Q: What does DD-PBE0 on HSE06 geometries give for Ti on Hf's site next to Y on Hf's site in HfZrO4 in Pc (polar orthorhombic phase, Hf and Zr in alternate (001) planes, charge 0, spin 1/2, about C1 symmetry, nucleus: Y with 7 O at 2.14 to 2.55 Å, part of the defect, 4.67 Å from the atom with the most spin) (remark: hardly checked against measurements for such a metal; a lower, rearranged state exists; the isotropic part lacks core polarization)?
A: The isotropic ⁸⁹Y hyperfine coupling a is -1.49 MHz and the axial ⁸⁹Y hyperfine coupling b (A∥ = a + 2b) is -0.96 MHz.

Q: What does HSE06 give for silicon incorporated on the yttrium sublattice in bixbyite Y<sub>2</sub>O<sub>3</sub> (charge +2, spin 1/2, on the Y site with 6 O at a mean 2.28 Å, about C1 symmetry, nucleus: Y with 6 O at 2.21 to 2.53 Å, 2.34 Å from the atom with the most spin) (remark: the isotropic part lacks core polarization)?
A: The isotropic ⁸⁹Y hyperfine coupling a is 5.43 MHz and the axial ⁸⁹Y hyperfine coupling b (A∥ = a + 2b) is 0.14 MHz.